RPBE ΔSCF on r2SCAN+rVV10 geometries gives a surface Cu atom (bonded to 9 Cu, and to C of the adsorbate; 0.1 Å above the adsorbate-free surface's top heavy atom; one of 3 alike) beside the adsorbed product of the step AlMe2(OiPr) → AlMe(OiPr)* + Me* on clean (111) surface of copper (adsorption density 1.14 nm⁻²) (remark: its lab check passed, but had no case like this; the product may have lower forms) a Cu 2p3/2 binding energy (referenced to the Fermi level, calibrated to one measured line) of 932.64 eV and a binding energy offset of the copper 2p3/2 photoemission peak from the substrate's own peak of -0.17 eV.
r²SCAN predicts that hydrogen interstitial near the heterointerface of an amorphous HfO₂ film on amorphous SiO₂ (depth of 3.4 Å in amorphous SiO₂ from interface 1, 1 O neighbor(s) in charge state +1, 1 Si neighbor(s) in charge state -1) (remark: one site in one model; the same calculation in HSE06 missed its lab check) has a Fermi level above the amorphous HfO₂ VBM at which charge states +1 and -1 have equal formation energy of 2.82 eV.
r2SCAN on r2SCAN+rVV10 geometries gives a C atom (in C8H17N2Ni; bonded to 2 N and C) of the adsorbed product of the step O-H* + Ni(iPr-amd)2 → O-Ni(iPr-amd)* + HiPr-amd (iPr-amd = N,N'-diisopropylacetamidinato) on α-cristobalite SiO₂(101) slab with single (Q3) silanols at a coverage of 4.9 nm⁻² (adsorption density 0.61 nm⁻²) (remark: the product may have lower forms; less sure, as electrons probably drifted into a level that the hole pulls down) a Bader atomic charge q(C) in the core-hole final state, hole charge counted of -0.21 e and a Bader electron gain ΔN of the adsorbate in response to core ionization (overestimates the transferred charge) of 0.17.
r²SCAN predicts that an O atom (bonded to 1 In and 2 Ga; 2.81 Å from the defect) at an O vacancy with one H 3.0 Å away (charge -1; as H on metal; the missing O was bonded to 3 Ga; the metals nearest to the vacant site are Ga at 1.4 Å, Ga at 1.7 Å, Ga at 2.2 Å, Ga at 3.5 Å and Ga at 3.5 Å) in amorphous InGaO_x (In/Ga = 1/5) (remark: such values missed their lab check; a learned potential made the glass; metals trap two of the electrons, and in HSE06 such forms are almost never as stable as charge +1; includes a lasting rearrangement of the glass) has a ¹⁷O quadrupolar coupling constant C_Q of 5.59 MHz and an EFG asymmetry parameter η of 0.33.
LDA on rescaled PBEsol geometries gives step B, running along a close-packed row and exposing a triangular microfacet, on the titanium-terminated (111) surface of TiN [Fm-3m] ((332) vicinal, unreconstructed one-layer step, 13.8 Å wide terraces, PBEsol lowest-energy edge termination at midpoint chemical potentials, least-coordinated Ti having 3 neighbours, Δn(N) = +0.67 per period vs. bulk and terraces) (remark: the same calculation in r2SCAN+rVV10 missed its lab check; the unreconstructed terrace may be unstable against steps) a step-edge formation energy per repeat (Δμ at the centre of the window between the elemental limits) of -553 meV, a step formation energy β per unit length (chemical potentials halfway between the elemental limits) of -187.0 meV/Å, a step energy per repeat unit under Ti-rich conditions (Δμ_Ti = 0 relative to elemental Ti) of 899 meV and a step energy per repeat unit under N-rich conditions (Δμ_N = 0 relative to elemental N) of -2005 meV.
HSE gives Hf at the Zr position adjacent to C at the O position in baddeleyite (ZrO₂) (charge +1, spin 1/2, on the O site with 3 Zr at a mean 2.09 Å, about C1 symmetry, nucleus: Hf with 6 O at 2.08 to 2.27 Å and 1 C at 2.22 Å, part of the defect, 2.22 Å from the atom with the most spin) a ∫(ρ↑ − ρ↓) dV over the atom's Voronoi cell of 0.016 electrons and a d contribution to the site's PAW-sphere spin magnetisation of 0.010 electrons.
binary-encounter-Bethe (BEB) theory on G0W0 levels//ωB97X-D3(BJ) predicts that gaseous SbCl2 (name: antimony dichloride) (remark: not checked against measurements) has an ionization rate constant Kiz for Maxwellian electrons at Te = 2 eV of 4.3e-16 m³/s, an ionization rate constant Kiz for Maxwellian electrons at Te = 3 eV of 3.2e-15 m³/s, an ionization rate constant Kiz for Maxwellian electrons at Te = 5 eV of 2e-14 m³/s and an ionization rate constant Kiz for Maxwellian electrons at Te = 10 eV of 9.4e-14 m³/s.
PBEsol on HSE06 geometries gives Rh at an interstitial site in 4H-SiC (4H polytype, charge +1, spin 1, about C3v symmetry, nucleus: Si with 4 C at 1.86 to 1.95 Å and 1 Rh at 2.57 Å, 2.57 Å from the atom with the most spin, mean of 3 alike) (remark: the ground state is unsure) a ∫(ρ↑ − ρ↓) dV over the atom's Voronoi cell of 0.012 electrons.